Computed values

Crystal; Case; Functional; Cd displacement from the ideal lattice site [Å]
beta-Si3N4; Cd incorporated on the Si sublattice (Cd(Si)), q = -2; DFT-r2SCAN; 0.11